Calculated properties

formula	case	method	remark	result
cleavage of the Si–O bond by aqueous H2F3⁻ in the Si(OH)2F-OSi(OH)3 cluster model of SiO2	3 further explicit waters, etchant at 1 mol/L, an alternative to the lowest path found, associative path	ωB97M-V/SMD//B3LYP-D4	this method missed its lab check	largest free energy barrier at 25 °C measured from the reactants or any preceding minimum 27.2 kJ/mol
polar orthorhombic (Pca21) Hf0.5Zr0.5O2 with Y on 12.5% of the cation sites and compensating vacancies on 3.12% of the O sites	(111) film at +2% biaxial strain, one quasi-random Hf14Zr14Y4O62 cell	DFT (PBEsol)	not checked against measurements; the polar phase is strongly distorted; linear only in small fields	mean static relative permittivity at constant strain 34.4; static dielectric constant normal to the film at fixed strain 30.2; static dielectric tensor component ε_11 at fixed strain, with 1 along the long axis a 26.3; static relative permittivity ε_r along the b axis at constant strain 30.8; ε_cc(0) at fixed strain, c being the polar axis 46.0